1. nitrogen dangling bond (two silicon neighbors) with added hydrogen close to the interface between Si3N4 and (001) silicon, z = 0.4 Å into amorphous Si3N4, with z = 0 at interface 1: r2SCAN (remark: one site in one model; the defect moves or rebonds away from this site; a lower structure may be missing; not checked against measurements) binding energy (positive if bound) relative to interstitial H 4.3 Å into the amorphous Si3N4 (Fermi level at the VBM of Si) 0.65 eV, binding energy (positive if bound) relative to interstitial H 4.3 Å into the amorphous Si3N4 (Fermi level at mid-gap of Si) 0.99 eV, binding energy (positive if bound) relative to interstitial H 4.3 Å into the amorphous Si3N4 (Fermi level at the CBM of Si) 0.99 eV